First-principles data

C10H8CuN2O6PV (P-1); r²SCAN+rVV10; 2p orbital population per O atom (occupied states) 4.9; occupied O 2p band center relative to the valence band maximum -3.30 eV